First-principles data

GGA-PBEsol gives LiPtF6 [R-3] an E_f of -1.60 eV per atom.
r²SCAN+rVV10+SOC predicts that ordered Nb2Te0.25S0.75 [No. 107] has an electronic density of states near the Fermi level (within about 0.4 eV) of 0.581 states/eV per atom and a mixing enthalpy with respect to P4/nmm Nb2Te and P4/nmm Nb2S of 6.682 meV/atom.
WC gives SrNa2S2 [No. 164] a theoretical band-gap energy of 2.87 eV.
r²SCAN predicts that YbNi4Cd [F-43m] (-2% biaxial strain in the (111) plane) (remark: without LO-TO splitting) has an ω_max(Γ) of 325 1/cm.
LAK predicts that MnCuPt8 [P4/m] (remark: not the ground state) has an electronic density of states near the Fermi level (within about 0.4 eV) of 0.731 states/eV per atom, a spin polarisation near the Fermi level of -16.26 % and a maximum site-projected spin moment of 4.081 μ_B.
BEEF-vdW predicts that Sn2HgSe2Te [No. 156] has an E_f of -0.24 eV per atom.
LC-ωPBE gives Mo2SSe2Te [R3m] (-1.2% biaxial strain in the (0001) plane) a theoretical minimum direct band gap of 4.549 eV.
HSE gives GdOH [P4/nmm] a CBM effective mass of 0.39 m0.
CHGNet 0.3.0 (machine-learned potential) predicts that stannite SnMnCu2Se4 ((001)-plane biaxial strain: +1%) has a V/N of 24.3 Å³ per atom.
rev-vdW-DF2 predicts that SbP5 [No. 8] has a V/N of 21.0 Å³ per atom.
HSE predicts that AgRbC2 [No. 123] has a V/N of 27.6 Å³ per atom.
r²SCAN predicts that TlKSeS [No. 46] (uniaxial strain ∥ [010]: +0.75%) has an a of 7.022 Å, a lattice parameter b of 8.060 Å, a lattice parameter c of 7.972 Å, a D_calc of 5.218 g cm⁻³, an average distance from each atom to its closest neighbor of 2.817 Å and a minimum first-shell distance around Tl of 2.584 Å.
BEEF-vdW gives Ti3Pt3SnSi2 [Imm2] an E_f of -0.79 eV per atom.
r²SCAN predicts that Cu2ZnZrSe4 [I-42m] (+1.5% shear strain between [001] and [100]) has a strain energy per atom of 0.281 meV/atom and a shear stress component of 0.249 GPa.
HSE12 gives ordered MgS0.4Te0.6 [No. 119] ([110]–[001] shear strain: +5.4%) a theoretical band-gap energy of 3.33 eV.
GGA-PBEsol predicts that Ni4CoMn [No. 25] has an electronic density of states near the Fermi level (within about 0.2 eV) of 1.493 states/eV per atom, a spin polarisation near the Fermi level of -12.22 %, a G_Hill of 104.2 GPa, an aggregate Young's modulus Y (VRH) of 261.8 GPa, a maximum site-projected spin moment of 2.325 μ_B and a Poisson's ratio (Voigt–Reuss–Hill average) of 0.256.